DFT (r2SCAN) predicts that fcc Rh Σ3(111)[1-10] symmetrical tilt grain boundary with H solute (preferred interstitial site, areal solute density 1/0.75 nm⁻²) (remark: this method missed its lab check) has a segregation energy from an interstitial site in bulk Rh (negative if bound) of 0.00 eV.